wurtzite ZnO (space group P63mc), Cu on Zn's site next to S on O's site, charge +2, spin 1/2, about C1 symmetry, nucleus: S with 1 O at 1.65 Å, 1 Cu at 2.18 Å and 2 Zn at 2.38 to 2.41 Å, part of the defect, 2.18 Å from the atom with the most spin by DD-PBE0 on HSE06 geometries (remark: the isotropic part lacks core polarization) -> isotropic ³³S hyperfine constant 41.5 MHz, dipolar part T of the ³³S hyperfine tensor (A∥ = A_iso + 2T) 22.9 MHz
4H-carborundum, S-vacancy pair (SC–VSi), 4H polytype, charge +1, spin 3/2, on the hexagonal site of Si and the quasi-cubic site of C, about Cs symmetry, nucleus: S with 3 Si at 2.19 to 2.20 Å, part of the defect, 3.01 Å from the atom with the most spin by PBEsol on HSE06 geometries (remark: a state with opposed spins is lower; the ground state is unsure; the isotropic part lacks core polarization) -> isotropic ³³S hyperfine constant 26.5 MHz, dipolar part T of the ³³S hyperfine tensor (A∥ = A_iso + 2T) 2.88 MHz